Q: What does PET-MAD-S 1.6 (machine-learned potential) give for an ordered Mg0.25Cd0.75Te(010) slab (Cm, No. 8) (4.6 Å thin film)?
A: The γ_surf is 0.25 J/m2.

Q: What does HSE12 give for the (11-20) surface of Ta2V2CN3 (P3m1) (4.7 Å film) (remark: doubtful: it includes the strain energy of another functional's geometry)?
A: The γ_surf is 1.22 J/m2.

Q: What does hybrid DFT (HSE06) give for a LaRhPF(100) slab (P4/nmm, No. 129) (5.8 Å thin film) (remark: doubtful: it includes the strain energy of another functional's geometry)?
A: The γ_surf is 1.18 J/m2.

Q: What does hybrid DFT (HSE06) give for an IrGa2(10-10) slab (P-62m, No. 189) (6.1 Å thin film) (remark: doubtful: it includes the strain energy of another functional's geometry)?
A: The γ_surf is 1.46 J/m2.

Q: What does DFT (PBEsol) give for a CaLaAgTe3(110) slab (P2_1/m, No. 11) (7.7 Å thin film)?
A: The γ_surf is 0.56 J/m2.

Task: estimate the MS0 result for a Rb2MgHF3(100) slab (Immm, No. 71) (10.1 Å thin film) (remark: doubtful: it includes the strain energy of another functional's geometry).
Answer: γ_surf 0.38 J/m2

Task: estimate the HSEsol result for a Ga2AlB2As5(11-20) slab (R3m, No. 160) (5.6 Å thin film) (remark: doubtful: it includes the strain energy of another functional's geometry).
Answer: γ_surf 0.75 J/m2

Task: estimate the optB88-vdW result for a Ti2CuH2(100) slab (I4/mmm, No. 139) (9.3 Å thin film) (remark: doubtful: it includes the strain energy of another functional's geometry).
Answer: γ_surf 1.93 J/m2

Q: What does DFT (r2SCAN) give for a (001)-oriented surface of LaAs2 (lanthanum diarsenide) (P2_1/c, No. 14) (15.2 Å thin film)?
A: The γ_surf is 1.00 J/m2.

Task: estimate the DFT-LDA result for the (11-20) surface of InAlAs2 (P3m1) (4.1 Å film) (remark: doubtful: it includes the strain energy of another functional's geometry).
Answer: γ_surf 0.59 J/m2

Task: estimate the hybrid DFT (HSE06) result for a Pd3Ni7(100) slab (C2/m, No. 12) (12.7 Å thin film) (remark: doubtful: it includes the strain energy of another functional's geometry).
Answer: γ_surf 1.29 J/m2

Q: What does DFT-LDA give for the (110) surface of In2GeSTe2 (I4mm) (8.9 Å film) (remark: doubtful: it includes the strain energy of another functional's geometry)?
A: The γ_surf is 0.34 J/m2.

Q: What does PET-MAD-S 1.6 (machine-learned potential) give for a Ga3NPSb(11-20) slab (P3m1, No. 156) (7.5 Å thin film)?
A: The γ_surf is 0.19 J/m2.

Q: What does DFT (PBEsol) give for a BaPtGa3(100) slab (I4mm, No. 107) (11.2 Å thin film)?
A: The γ_surf is 0.93 J/m2.

Q: What does DFT (r2SCAN) give for a Ca2RuRhO6(110) slab (C2/m, No. 12) (11.9 Å thin film) (remark: doubtful: it includes the strain energy of another functional's geometry)?
A: The γ_surf is 1.56 J/m2.

Q: What does DFT (r2SCAN) give for the (100) surface of Ba2Sc2Sb2P (I4/mmm) (7.4 Å film)?
A: The γ_surf is 0.72 J/m2.